When Co$_{2}$NiCu [Imm2] ([100]–[010] shear strain: +3.6%) is calculated with DFT (PBEsol), the computed VBM–CBM gap is 0.00 eV.

When nitratine (NaNO3) [R-3c] is calculated with DFT (PBEsol), the cell length a is 5.113 angstrom, the cell parameter along the c axis is 16.44 angstrom, the volumetric mass density is 2.275 g/cm^3 and the average nearest-neighbor distance is 1.488 angstrom. Experiment gives it a = 5.07, c = 16.829 Å (soda niter (calcite type), 298 K, X-ray diffraction) and a density of 2.257 g/cm³ (trigonal).

We ran rigid-ion Morse (force field) on forsterite (dimagnesium silicate) (-0.8% [100] uniaxial strain) and found that its elastic strain energy is 0.305 meV atom⁻¹ and its axial stress under uniaxial loading (tensile positive) is -1.178 GPa.

We ran AM05 on GeSn$_{2}$N$_{4}$ [P2$_{1}$/m] (remark: doubtful) and found that its harmonic mean of the directional hole effective masses is 4.261 m_0.

We ran r2SCAN+rVV10 on HfW$_{2}$CN$_{2}$ [P3m1] and found that its DOS within ~0.2 eV of E$_{F}$ is 0.416 states/eV per atom.

When Co3PtSi4 [R3] is calculated with GFN1-xTB (tight binding) (remark: without LO-TO splitting), the highest phonon wavenumber at q = 0 (without LO–TO splitting) is 391 1/cm.

We ran DFT (PBEsol) on PbTi$_{2}$SnO$_{6}$ [P4/mmm] and found that its ΔE$_{f}$ is -2.30 eV/atom.

We ran DFT (PBEsol) on Fe$_{2}$In [Cmmm] (keeping the Fe$_{2}$Al lattice) and found that its net spin moment is 0.00 μB per atom.

We ran PET-OMAD-S (machine-learned potential) on ordered Sc$_{0.8}$In$_{0.2}$N [R$\bar{3}$m] (+0.5% [11$\bar{2}$0] uniaxial strain) and found that its volume per atom is 11.5 Å³/atom.

We ran DFT (PBE) on PtCdC2 [P4/nmm] (at 10 GPa) and found that its volume per atom is 12.9 Å³/atom.

We ran DFT (PBE) on ScCrO3 [R3c] (spins alternating (0001) planes) and found that its volume per atom is 10.7 Å³/atom.

We ran DFT (PBEsol) on Zr$_{2}$N$_{2}$O [I4/mmm] and found that its ΔE$_{f}$ is -2.23 eV/atom.

We ran DFT (PBE) on CrPtSe2 [P-3m1] and found that its DOS within ~0.2 eV of E$_{F}$ is 0.704 states/eV per atom, its Fermi velocity averaged over the Fermi surface is 4.299 10⁵ m/s, its electron spin polarization in an energy window around E$_{F}$ is 22.66 % and its largest local magnetic moment (spin contribution) is 3.049 μ_B.

When ScNbH$_{2}$ [Pmmm] (+0.8% [100] uniaxial strain) is calculated with DFT (PBE), the volume per atom is 11.7 Å³/atom.

When VNbSiN [R3m] (at 4.5 GPa) is calculated with rSCAN, the DOS within ~0.2 eV of E$_{F}$ is 0.915 states/eV per atom and the Fermi velocity averaged over the Fermi surface is 3.037 10⁵ m/s.

When LuScAl$_{2}$O$_{6}$ [Imm2] is calculated with DFT (PBEsol), the harmonic mean of the directional hole effective masses is 1.212 m_0.